Computed values

wolfram (Im-3m), freestanding (100) thin film (t = 1.11 nm), thickness 7 ML, temperature 300 K, current direction [001] by RPBE on rescaled r2SCAN geometries (remark: not checked against measurements; the relaxation wasn't fully converged; functionals differ widely on its moments) -> ballistic conductance per unit width for a Fermi level shift of -0.2 eV 10.8 G₀/nm, ballistic conductance per unit width for a Fermi level shift of -0.1 eV 11.9 G₀/nm, ballistic conductance per unit width for a Fermi level shift of +0.1 eV 14.3 G₀/nm, ballistic conductance per unit width for a Fermi level shift of +0.2 eV 14.2 G₀/nm
copper (Fm-3m), freestanding (111) thin film (t = 1.86 nm), thickness: 9 atomic layers, top-side adsorbate: ordered N at 9 atoms/nm², temperature: 300 K, transport direction: [1-21] by PBEsol on rescaled r2SCAN geometries (remark: not checked against measurements) -> ballistic conductance per unit width for a Fermi level shift of -0.2 eV 21.8 G₀/nm, ballistic conductance per unit width for a Fermi level shift of -0.1 eV 21.7 G₀/nm, ballistic conductance per unit width for a Fermi level shift of +0.1 eV 20.9 G₀/nm, ballistic conductance per unit width for a Fermi level shift of +0.2 eV 20.4 G₀/nm